Formula, Symmetry, Case, Theory, Unit-cell parameter a [Å], Lattice parameter b [Å], Cell length c [Å], Average nearest-neighbor distance at the 12-coordinate dopant site [Å], Volume change per atom [%]
TaNbNi2Al4, Cm, "Zr-for-Ta substitution (Zr_{Ta}), 1 in 4", r²SCAN, 9.000, 3.744, 7.809, 2.873, 1.512